First-principles data

Q: What does r²SCAN+U give for MnTiO2F2 in I41md?
A: The largest altermagnetic splitting is 0.34 eV, the mean altermagnetic splitting is 0.076 eV and the lead of the best altermagnetic order over the best other is 1.2 meV per magnetic atom.

Q: What does DFT (r2SCAN) give for lithium manganese dioxide in C2/c?
A: The largest altermagnetic splitting is 0.28 eV, the mean altermagnetic splitting is 0.113 eV and the lead of the best altermagnetic order over the best other is 0.2 meV per magnetic atom.